DFT results

SCAN+rVV10 predicts that the (1 0 1) surface plane of cristobalite-type GeO₂ (P4₁2₁2) (8.2 Å film) has an electron affinity (EA) of 5.03 eV.

HISS predicts that the (0 0 1) surface plane of CdSnGe₂O₆ (C2/c) (5.3 Å film) has an electron affinity (EA) of 3.23 eV.

hybrid DFT (HSE06) gives a 2D sheet of ZrW₂O₈ an electron affinity (EA) of 4.92 eV.

DFT-PBEsol predicts that a (100) film of TlHBr2 (about 7 Å thick (on the ordered crystal's own axes), with Cl for the outermost Br) has an electron affinity (EA) of 3.35 eV.

HISS predicts that the (0 0 1) surface plane of VOF (P4₁2₁2) (12.1 Å film) has an electron affinity (EA) of 2.59 eV.

SG4 predicts that the (010) surface of BaSn2Te3 (P-1) (14.0 Å film) has an electron affinity (EA) of 4.32 eV.

HISS+SOC gives the (112̄0) surface plane of Cd₂HgO₃ (R3̄m) (3.4 Å film) an electron affinity (EA) of 3.44 eV.

HISS gives a 2D sheet of In₆TeS₂Se₃ (Cm) (1 layer) (remark: doubtful) an electron affinity (EA) of 3.95 eV.

r2SCAN+D4 predicts that the (1 0 0) surface plane of ordered Ga₀.₂Al₀.₈As (I4̄m2) (6.0 Å film) has an electron affinity (EA) of 4.93 eV.

DFT (LDA) predicts that a thin (112̄0)-oriented layer of In₄NP₃ (about 10 Å thick, with Sb for the outermost P) has an electron affinity (EA) of 4.49 eV.

HISS predicts that the (010) surface of BiGaO3 (Pmc21) (17.6 Å film) has an electron affinity (EA) of 3.49 eV.

DFT-PBEsol gives the (1 0 0) surface plane of Al₃BP₃As (Pmm2) (9.2 Å film) an electron affinity (EA) of 5.07 eV.